Computed values

crystal  system  theory  remark  quadrupole coupling C_Q of ¹¹⁵In [MHz]
amorphous InGaZnO4 of low density (5.53 g/cm³)  In atom (bonded to 5 O; 3.71 Å from the defect) at an O vacancy holding two H (charge +2; as one H on metal and a hydroxyl; the missing O was bonded to 4 In; nearest metals In at 2.3 Å, In at 2.3 Å, In at 2.3 Å, In at 2.6 Å and Ga at 3.6 Å)  HSE06 on r2SCAN geometries  such values missed their lab check, which had only other elements; a learned potential made the glass  238